{"compound": "[CdCl₃(H₂O)₃]− in water", "system": "S = 0 state in a distorted octahedral environment", "method": "B3LYP-D4/C-PCM with no outer waters", "d_min(Cd–Cl) [Å]": 2.555, "greatest distance from Cd to a bonded Cl atom [Å]": 2.562, "shortest Cd–OH2 bond length [Å]": 2.501, "longest Cd–water bond distance [Å]": 2.512}